Simulation summary

CdKAs (space group P4/nmm) was studied in r2SCAN+rVV10, where its zz component of the As electric-field-gradient tensor in its principal axis system equals 1.57 ×10²¹ V/m², its arsenic electric field gradient (EFG) asymmetry parameter equals 0.00, its magnitude of the As quadrupole coupling constant equals 11.8 MHz and its position of the highest-frequency peak in the arsenic NQR spectrum equals 5.92 MHz.